1. PuSb (Fm-3m), (001) surface, 12.3 Å film: GGA-PBEsol mean distance to the nearest neighbour 3.058 Å, distance between the film's outermost nuclei 9.504 Å, shortest distance between two atoms 3.035 Å
2. CaLa2ZrO6 (R-3), (10-10) surface, 6.9 Å film: HSE06 mean distance to the nearest neighbour 2.112 Å, distance between the film's outermost nuclei 5.991 Å, shortest distance between two atoms 1.927 Å
3. Ba2AuCu (Fm-3m), (110) surface, 11.0 Å film: r²SCAN mean distance to the nearest neighbour 3.226 Å, distance between the film's outermost nuclei 8.716 Å, shortest distance between two atoms 3.181 Å
4. BaSiF6 (barium hexafluorosilicate) (R-3m), (11-20) surface plane, 3.6 Å film: HSE06 mean distance to the nearest neighbour 1.819 Å, distance between the film's outermost nuclei 2.350 Å, shortest distance between two atoms 1.683 Å
5. La3RhIn3Sn2 (P-62m), (10-10) surface, 19.9 Å film: r²SCAN mean distance to the nearest neighbour 2.965 Å, distance between the film's outermost nuclei 18.35 Å, shortest distance between two atoms 2.822 Å
6. TiNb (I4/mmm), (110) surface, 11.4 Å film: r²SCAN mean distance to the nearest neighbour 2.755 Å, distance between the film's outermost nuclei 9.590 Å, shortest distance between two atoms 2.697 Å
7. W2S3Te (Cm), sheet, 2 layers: r2SCAN+D3(BJ) mean distance to the nearest neighbour 2.454 Å, height between the outermost atoms 10.12 Å, mean spacing of the layers 6.624 Å
8. Au4Ag3Sn2 (C2/m), (001) surface plane, 17.1 Å film: r²SCAN mean distance to the nearest neighbour 2.825 Å, distance between the film's outermost nuclei 15.73 Å, shortest distance between two atoms 2.801 Å